{"formula": "LaMgIrSi2", "sg": "I-4m2", "xc": "DFT (r2SCAN)", "mean Bader basin volume V_Bader of La [Å3]": 21.0, "mean Bader basin volume V_Bader of Mg [Å3]": 5.4, "mean Bader basin volume V_Bader of Ir [Å3]": 26.3, "mean Bader basin volume V_Bader of Si [Å3]": 20.3}